DFT results

Compound; Case; Theory; Remark; Result
clean Si(001)-2×1, strained by +3.0% in its plane; reaction SiH2Cl2(g) → SiHCl2* + H* (dissociative adsorption) at the two atoms of one dimer (bare Si and bare Si), 2.51 nm² cell; HSE06-D3(BJ)//r²SCAN+rVV10; not checked against measurements; "E_ads before reaction (negative = bound) -0.60 eV; E(product) − E(separated reactants) -2.54 eV"
α-cristobalite SiO₂(101) slab terminated by 4.9 single Si–OH groups per nm² of surface; etch step (*O)3Si(SH) + HF(g) → (*O)2SiF(SH) + *OH (HF breaking the Si-O back bond), periodic slab with a lateral area of 1.63 nm²; rev-vdW-DF2//r²SCAN+rVV10; not checked against measurements; "adsorption energy E_ads before reaction (negative = exothermic) -0.50 eV; energy change on forming the product from the separated reactants 0.64 eV; reaction energy from separated reactants to product at the most favorable site found -0.32 eV"